When rhombohedral Al2O3(01-12) covered by IrGe4(0001) is calculated with r2SCAN+rVV10 (remark: this method failed a lab check: work of separation), the separation work is 0.64 J/m^2. When Hf2CrIr [P4/mmm] is calculated with r2SCAN with spin–orbit coupling, the magnetocrystalline anisotropy K is 0.73 MJ/m³ and the anisotropy energy E_ani is 0.31 meV per magnetic atom. We ran r2SCAN meta-GGA on Pd12PtZn3 [P4/mmm] and found that its EFG tensor eigenvalue Vzz for Pt is -6.70 ×10²¹ V/m² and its EFG asymmetry (Pt) is 0.00. We ran r2SCAN with spin–orbit coupling on CrH2 [I4/mmm] and found that its μ_orb of Cr (spins ∥ c) is -0.008 μB and its Cr orbital magnetic moment (spin quantization axis along a) is -0.019 μB. When AuSeTe [P3m1] is calculated with r2SCAN+rVV10, the EFG tensor eigenvalue Vzz for Au is 4.17 ×10²¹ V/m², the EFG asymmetry (Au) is 0.00, the absolute value of the nuclear quadrupole coupling constant of gold is 55.1 MHz and the frequency of the uppermost Au NQR line is 27.6 MHz. We ran r2SCAN with spin–orbit coupling on BaNbO3 [P6_3/mmc] (remark: The undoped crystal's own electrons and holes change the coefficient by 10 μV/K or more up to 10¹⁹ per cm³ at 300 K, up to 10²⁰ at 600 K and up to 10²⁰ at 900 K, and the second set's often at heavier doping and lower temperature too. Those values hang on the gap, and on giving electrons and holes the same relaxation time. r2SCAN usually makes a gap too narrow. HSE06 gives these bands a gap of 0.84 eV) and found that its intrinsic Seebeck coefficient at 900 K is 33 μV K⁻¹. We ran r2SCAN+rVV10 on PdAuBr4 [P-1] and found that its EFG tensor eigenvalue Vzz for Au is 17.4 ×10²¹ V/m², its EFG asymmetry (Au) is 0.29, its absolute value of the nuclear quadrupole coupling constant of gold is 230 MHz and its frequency of the uppermost Au NQR line is 117 MHz. We ran r2SCAN with spin–orbit coupling on RhPd12Ag3 [P4/mmm] and found that its μ_orb of Rh (spins ∥ c) is 0.124 μB and its Rh orbital moment for magnetization along [110] is 0.126 μB. We ran HSE06 with spin–orbit coupling on Ti2FeNiSb2 [R3m] and found that its undoped electrical conductivity over relaxation time at 900 K is 0.0026 ×10¹⁸ per Ω m s. We ran r2SCAN meta-GGA on Ba3IrLuO9Ru [P6_3mc] and found that its EFG tensor eigenvalue Vzz for Ir is 38.5 ×10²¹ V/m², its EFG asymmetry (Ir) is 0.10, its absolute value of the nuclear quadrupole coupling constant of iridium is 760 MHz and its frequency of the uppermost Ir NQR line is 381 MHz. We ran r2SCAN+rVV10 on Sb(0001) on BaO-ended BaZrO3(001) (cubic perovskite structure) and found that its vertical distance across the interface is 3.33 Å. When OsPdSb2Ti2 [I-42d] is calculated with r2SCAN meta-GGA, the absolute value of the nuclear quadrupole coupling constant of osmium is 27.7 MHz and the frequency of the uppermost Os NQR line is 13.8 MHz.